First-principles data

LDA gives cubic NaTaO3 (space group Pm-3m) (remark: doubtful) an electron effective mass m* of 0.38 m0.
PBE predicts that Ba3HfTi2O9 (space group Pmm2) ((100)-plane biaxial strain: +2.4%) (remark: doubtful) has an electron effective mass m* of 0.88 m0.
In the lab, unstrained SiC (4H, P63mc) shows an electron mass of 0.36 m_e (300 K). GFN1-xTB (tight binding) predicts that 4H-SiC (space group P63mc) (-1% biaxial strain in the (0001) plane) has an electron effective mass m* of 0.53 m0.
PBEsol predicts that Mg2STe (space group P4/mmm) (at 8 GPa) has an electron effective mass m* of 0.27 m0.
r²SCAN predicts that WMo3S3Te5 (space group Pm) (biaxially strained by +1.6% in the (001) plane, cell otherwise fixed) has an electron effective mass m* of 0.64 m0.
PW91 gives OsSbSe (space group P21/c) (+0.8% biaxial strain in the (001) plane) (remark: doubtful) an electron effective mass m* of 0.62 m0.
PBEsol gives a sheet of In2S3 an electron effective mass m* of 0.25 m0.
PBE predicts that Ce2TiO6 (space group P-3m1) has an electron effective mass m* of 3.70 m0.